According to HSE06, TiPdCuIn in #216 has a DOS within ~0.2 eV of E_F of 0.330 states/eV per atom and an average Fermi velocity of 4.525 10⁵ m/s. According to PBEsol, CoBiO in #166 has a DOS within ~0.2 eV of E_F of 0.673 states/eV per atom and a largest local magnetic moment (spin contribution) of 2.078 Bohr magnetons. According to HSE06, YbBiO2 in #166 has a DOS within ~0.2 eV of E_F of 0.200 states/eV per atom and an average Fermi velocity of 7.346 10⁵ m/s. According to MS2, CoVO4 in #65 (-2% biaxial strain in the (100) plane) has a DOS within ~0.2 eV of E_F of 0.285 states/eV per atom.